crystal & symmetry & system & functional & remark & result \\
\hline
NaInS$_2$ & #166 & temperature: 300, mass of: Na, mass: 7.0 & Boltzmann equation in r²SCAN, with Na's mass set to 7 & - & average lattice thermal conductivity at 300 K (BTE, r2SCAN) with the atomic mass of one element changed 3.14 W m-1 K-1; largest eigenvalue of κ$_{lat}$ (r2SCAN, phonon BTE, T = 300 K, one element's mass altered) 3.73 W m-1 K-1; lattice thermal conductivity along the least conductive direction at 300 K (BTE, r2SCAN, one element's atomic mass modified) 1.95 W m-1 K-1; κ$_{lat}$ anisotropy ratio (max/min) at 300 K from the r2SCAN phonon BTE with mass substitution on a single element 1.92; isotopically pure average lattice thermal conductivity at 300 K (r2SCAN, BTE, one element's mass changed) 3.14 W m-1 K-1; mean relative phonon linewidth at 300 K (BTE, r2SCAN, one element's mass changed) 3.79 % \\
chalcopyrite BeSiAs2 & I-42d & temperature: 300, mass of: Si, mass: 72.6 & Boltzmann equation in r²SCAN+rVV10, with Si's mass set to 72.6 & - & average lattice thermal conductivity at 300 K (BTE, r2SCAN) with the atomic mass of one element changed 60.48 W m-1 K-1; largest eigenvalue of κ$_{lat}$ (r2SCAN, phonon BTE, T = 300 K, one element's mass altered) 60.95 W m-1 K-1; lattice thermal conductivity along the least conductive direction at 300 K (BTE, r2SCAN, one element's atomic mass modified) 59.53 W m-1 K-1; κ$_{lat}$ anisotropy ratio (max/min) at 300 K from the r2SCAN phonon BTE with mass substitution on a single element 1.02; isotopically pure average lattice thermal conductivity at 300 K (r2SCAN, BTE, one element's mass changed) 61.68 W m-1 K-1; mean relative phonon linewidth at 300 K (BTE, r2SCAN, one element's mass changed) 0.25 % \\
Y$_2$SnSe & #141 & temperature: 300, mass of: Se, mass: 32.0 & Boltzmann equation in r²SCAN, with Se's mass set to 32 & without scattering by electrons; metallic, and in good metals electrons carry most of the heat; the lattice part leaves out scattering by electrons, so may be too high & average lattice thermal conductivity at 300 K (BTE, r2SCAN) with the atomic mass of one element changed 11.08 W m-1 K-1; largest eigenvalue of κ$_{lat}$ (r2SCAN, phonon BTE, T = 300 K, one element's mass altered) 12.64 W m-1 K-1; lattice thermal conductivity along the least conductive direction at 300 K (BTE, r2SCAN, one element's atomic mass modified) 7.96 W m-1 K-1; κ$_{lat}$ anisotropy ratio (max/min) at 300 K from the r2SCAN phonon BTE with mass substitution on a single element 1.59; isotopically pure average lattice thermal conductivity at 300 K (r2SCAN, BTE, one element's mass changed) 11.34 W m-1 K-1; a-axis lattice thermal conductivity κ$_{lat}$ at 300 K with mass substitution on one element (r2SCAN, phonon BTE) 12.64 W m-1 K-1 \\
ScAlCO & #186 & temperature: 300, mass of: O, mass: 160.0 & Boltzmann equation in r²SCAN, with O's mass set to 160 & - & average lattice thermal conductivity at 300 K (BTE, r2SCAN) with the atomic mass of one element changed 15.97 W m-1 K-1; largest eigenvalue of κ$_{lat}$ (r2SCAN, phonon BTE, T = 300 K, one element's mass altered) 16.35 W m-1 K-1; lattice thermal conductivity along the least conductive direction at 300 K (BTE, r2SCAN, one element's atomic mass modified) 15.78 W m-1 K-1; κ$_{lat}$ anisotropy ratio (max/min) at 300 K from the r2SCAN phonon BTE with mass substitution on a single element 1.04; isotopically pure average lattice thermal conductivity at 300 K (r2SCAN, BTE, one element's mass changed) 16.03 W m-1 K-1; mean relative phonon linewidth at 300 K (BTE, r2SCAN, one element's mass changed) 1.44 % \\
KAuSe & #63 & temperature: 300, mass of: Au, mass: 64.0 & Boltzmann equation in r²SCAN, with Au's mass set to 64 & - & average lattice thermal conductivity at 300 K (BTE, r2SCAN) with the atomic mass of one element changed 0.83 W m-1 K-1; largest eigenvalue of κ$_{lat}$ (r2SCAN, phonon BTE, T = 300 K, one element's mass altered) 1.40 W m-1 K-1; lattice thermal conductivity along the least conductive direction at 300 K (BTE, r2SCAN, one element's atomic mass modified) 0.50 W m-1 K-1; κ$_{lat}$ anisotropy ratio (max/min) at 300 K from the r2SCAN phonon BTE with mass substitution on a single element 2.81; isotopically pure average lattice thermal conductivity at 300 K (r2SCAN, BTE, one element's mass changed) 0.83 W m-1 K-1; mean relative phonon linewidth at 300 K (BTE, r2SCAN, one element's mass changed) 7.82 % \\
Mg3V2O8 & Cmce & temperature: 300, mass of: Mg, mass: 139.0 & Boltzmann equation in r²SCAN, with Mg's mass set to 139 & - & average lattice thermal conductivity at 300 K (BTE, r2SCAN) with the atomic mass of one element changed 5.91 W m-1 K-1; largest eigenvalue of κ$_{lat}$ (r2SCAN, phonon BTE, T = 300 K, one element's mass altered) 6.38 W m-1 K-1; lattice thermal conductivity along the least conductive direction at 300 K (BTE, r2SCAN, one element's atomic mass modified) 5.39 W m-1 K-1; κ$_{lat}$ anisotropy ratio (max/min) at 300 K from the r2SCAN phonon BTE with mass substitution on a single element 1.18; isotopically pure average lattice thermal conductivity at 300 K (r2SCAN, BTE, one element's mass changed) 6.05 W m-1 K-1; mean relative phonon linewidth at 300 K (BTE, r2SCAN, one element's mass changed) 2.20 % \\
cotunnite HfO$_2$ & - & temperature: 300, mass of: Hf, mass: 47.9 & Boltzmann equation in r²SCAN, with Hf's mass set to 47.9 & - & average lattice thermal conductivity at 300 K (BTE, r2SCAN) with the atomic mass of one element changed 8.46 W m-1 K-1; largest eigenvalue of κ$_{lat}$ (r2SCAN, phonon BTE, T = 300 K, one element's mass altered) 9.12 W m-1 K-1; lattice thermal conductivity along the least conductive direction at 300 K (BTE, r2SCAN, one element's atomic mass modified) 7.27 W m-1 K-1; κ$_{lat}$ anisotropy ratio (max/min) at 300 K from the r2SCAN phonon BTE with mass substitution on a single element 1.25; isotopically pure average lattice thermal conductivity at 300 K (r2SCAN, BTE, one element's mass changed) 8.48 W m-1 K-1; mean relative phonon linewidth at 300 K (BTE, r2SCAN, one element's mass changed) 2.10 % \\
Hf6PtC4 & Cmcm & temperature: 300, mass of: C, mass: 60.0 & Boltzmann equation in r²SCAN+rVV10, with C's mass set to 60 & without scattering by electrons; metallic, and in good metals electrons carry most of the heat; the lattice part leaves out scattering by electrons, so may be too high & average lattice thermal conductivity at 300 K (BTE, r2SCAN) with the atomic mass of one element changed 10.98 W m-1 K-1; largest eigenvalue of κ$_{lat}$ (r2SCAN, phonon BTE, T = 300 K, one element's mass altered) 14.62 W m-1 K-1; lattice thermal conductivity along the least conductive direction at 300 K (BTE, r2SCAN, one element's atomic mass modified) 7.28 W m-1 K-1; κ$_{lat}$ anisotropy ratio (max/min) at 300 K from the r2SCAN phonon BTE with mass substitution on a single element 2.01; isotopically pure average lattice thermal conductivity at 300 K (r2SCAN, BTE, one element's mass changed) 11.12 W m-1 K-1; a-axis lattice thermal conductivity κ$_{lat}$ at 300 K with mass substitution on one element (r2SCAN, phonon BTE) 14.62 W m-1 K-1 \\
spinel Y$_2$CdSe$_4$ & #227 & temperature: 300, grain: 50, mass of: Cd, mass: 24.3 & Boltzmann equation in r²SCAN+rVV10, with Cd's mass set to 24.3 & - & average lattice thermal conductivity at 300 K (BTE, r2SCAN) with the atomic mass of one element changed 4.81 W m-1 K-1; largest eigenvalue of κ$_{lat}$ (r2SCAN, phonon BTE, T = 300 K, one element's mass altered) 4.81 W m-1 K-1; lattice thermal conductivity along the least conductive direction at 300 K (BTE, r2SCAN, one element's atomic mass modified) 4.81 W m-1 K-1; κ$_{lat}$ anisotropy ratio (max/min) at 300 K from the r2SCAN phonon BTE with mass substitution on a single element 1.00; isotopically pure average lattice thermal conductivity at 300 K (r2SCAN, BTE, one element's mass changed) 4.85 W m-1 K-1; mean relative phonon linewidth at 300 K (BTE, r2SCAN, one element's mass changed) 1.45 % \\
CoPtF$_6$ & #148 & temperature: 300, mass of: Pt, mass: 59.0 & Boltzmann equation in r²SCAN, with Pt's mass set to 59 & without scattering by spins & average lattice thermal conductivity at 300 K (BTE, r2SCAN) with the atomic mass of one element changed 10.25 W m-1 K-1; largest eigenvalue of κ$_{lat}$ (r2SCAN, phonon BTE, T = 300 K, one element's mass altered) 13.43 W m-1 K-1; lattice thermal conductivity along the least conductive direction at 300 K (BTE, r2SCAN, one element's atomic mass modified) 8.66 W m-1 K-1; κ$_{lat}$ anisotropy ratio (max/min) at 300 K from the r2SCAN phonon BTE with mass substitution on a single element 1.55; isotopically pure average lattice thermal conductivity at 300 K (r2SCAN, BTE, one element's mass changed) 10.25 W m-1 K-1; a-axis lattice thermal conductivity κ$_{lat}$ at 300 K with mass substitution on one element (r2SCAN, phonon BTE) 8.66 W m-1 K-1 \\
ZnTa$_2$O$_6$ & #136 & temperature: 300, mass of: Zn, mass: 24.3 & Boltzmann equation in r²SCAN, with Zn's mass set to 24.3 & - & average lattice thermal conductivity at 300 K (BTE, r2SCAN) with the atomic mass of one element changed 4.87 W m-1 K-1; largest eigenvalue of κ$_{lat}$ (r2SCAN, phonon BTE, T = 300 K, one element's mass altered) 5.13 W m-1 K-1; lattice thermal conductivity along the least conductive direction at 300 K (BTE, r2SCAN, one element's atomic mass modified) 4.34 W m-1 K-1; κ$_{lat}$ anisotropy ratio (max/min) at 300 K from the r2SCAN phonon BTE with mass substitution on a single element 1.18; isotopically pure average lattice thermal conductivity at 300 K (r2SCAN, BTE, one element's mass changed) 4.88 W m-1 K-1; mean relative phonon linewidth at 300 K (BTE, r2SCAN, one element's mass changed) 4.32 % \\
CaAl$_2$O$_4$ & #227 & temperature: 300, mass of: Ca, mass: 112.4 & Boltzmann equation in r²SCAN, with Ca's mass set to 112.4 & - & average lattice thermal conductivity at 300 K (BTE, r2SCAN) with the atomic mass of one element changed 6.50 W m-1 K-1; largest eigenvalue of κ$_{lat}$ (r2SCAN, phonon BTE, T = 300 K, one element's mass altered) 6.50 W m-1 K-1; lattice thermal conductivity along the least conductive direction at 300 K (BTE, r2SCAN, one element's atomic mass modified) 6.50 W m-1 K-1; κ$_{lat}$ anisotropy ratio (max/min) at 300 K from the r2SCAN phonon BTE with mass substitution on a single element 1.00; isotopically pure average lattice thermal conductivity at 300 K (r2SCAN, BTE, one element's mass changed) 6.55 W m-1 K-1; mean relative phonon linewidth at 300 K (BTE, r2SCAN, one element's mass changed) 3.90 % \\